First-principles data

crystal; symmetry; functional; remark; net magnetization [μB/atom]
tetragonal Ac2CuO4; I4/mmm, tetragonal; r²SCAN+U; -; 0.00
monoclinic CuGeO4PbTl; P21/c, monoclinic; r²SCAN+U; -; 0.00
InGaP2; Pmn21; r²SCAN+rVV10; -; 0.00
LiBeTaO4; Pnma; DFT-HSE06; -; 0.00
cubic Sb4Sr3Zn3; I-43d, cubic; DFT-r2SCAN; -; 0.00
monoclinic CaDyN2NbO4Ti; P21, monoclinic; DFT-r2SCAN; 4f moments left out; 0.00
trigonal GeO2; P-31m, trigonal; DFT-r2SCAN; -; 0.00
monoclinic CuLiO2; P21/c, monoclinic; r²SCAN+U; -; 0.00
monoclinic ordered GaGe0.75Si0.25O2N; P2, monoclinic; DFT-r2SCAN; -; 0.00
rhombohedral Ga4Te5; R32, rhombohedral; r²SCAN+rVV10; -; 0.00
cubic O6Tm3Y; Ia-3, cubic; DFT-HSE06; 4f moments left out; 0.00
InGaSe3; Cc; r²SCAN+rVV10; -; 0.00
monoclinic LiNdO2; P21/c, monoclinic; r²SCAN+rVV10; 4f moments left out; 0.00
tetragonal Ag2MgSnTe4; I-42m, tetragonal; DFT-r2SCAN; -; 0.00
MgCoGa4; Pmma; DFT-r2SCAN; -; 0.00
hexagonal CdCsSb; P63/mmc, hexagonal; r²SCAN+rVV10; -; 0.00
orthorhombic AsO5Ta; P212121, orthorhombic; DFT-r2SCAN; -; 0.00
tetragonal MgP2Sn; P-4m2, tetragonal; r²SCAN+rVV10; -; 0.00
hexagonal Co2P; P-6, hexagonal; DFT-r2SCAN; -; 0.00
tetragonal BaF4Yb; I41/amd, tetragonal; DFT-r2SCAN; -; 0.00
monoclinic Cu4Ge11Te13; Cm, monoclinic; DFT-r2SCAN; -; 0.00
trigonal AgBiP2Se6; P312, trigonal; DFT-r2SCAN; -; 0.00
rhombohedral Co3H2Pt; R-3m, rhombohedral; DFT-r2SCAN; -; 0.83
rhombohedral MgO6TiW; R3, rhombohedral; DFT-r2SCAN; -; 0.00
triclinic BaGa2S6Si; P1, triclinic; DFT-r2SCAN; -; 0.00
rhombohedral GeI6Sn2; R-3, rhombohedral; r²SCAN+rVV10; -; 0.00
orthorhombic GeTe3Tl2; Pnma, orthorhombic; DFT-r2SCAN; -; 0.00
cubic NOP; I-43m, cubic; DFT-r2SCAN; -; 0.00
CsCl-type GaNi; -; DFT-r2SCAN; -; 0.00
hexagonal C4PtW5; P-6m2, hexagonal; DFT-r2SCAN; -; 0.00
cubic B48K7Pu; Pm-3m, cubic; DFT-r2SCAN; -; 0.00
monoclinic O6RbScTi2; P21/m, monoclinic; PBE0; -; 0.00